[transition-state theory on rev-vdW-DF2//r2SCAN+rVV10] amorphous HfO2 with 6.7 OH per nm², reaction C2H5* + H2O → C2H6O + H* at a full inhibitor layer of iodoethane (bound by EtI → C2H5* + I*; 1.7 per nm²), 1.19 nm² cell, gas at 10 Pa (remark: r2SCAN+rVV10 missed its lab check on layers' densities and losses; one patch of a glass that a learned potential made): Arrhenius activation energy at 250 °C, relative to the adsorbed state = 1.76 eV, common logarithm of the forward reaction rate coefficient (per second, from the adsorbed state) at 250 °C = -4.5, log10(k_−1/s⁻¹) for the reverse step at 250 °C = -4.1, log10 of the reaction probability at 250 °C = -15.1